Calculated properties

Within DFT-PBE, ordered Sn₀.₅Ge₀.₅S₀.₂₅Se₀.₇₅ (R-3m, #166) (ε_biax = +2.4% in the (0001) plane, all other strains zero) is found to have an elastic strain energy of 10.34 meV atom⁻¹ and a mean in-plane stress (negative in compression) of 2.661 GPa. Within MACE-MPA-0 (machine-learned potential), Ta3CN2 (Imm2) (+1% biaxial strain in the (001) plane) is found to have an elastic strain energy of 2.740 meV atom⁻¹ and a mean in-plane stress (negative in compression) of 3.825 GPa.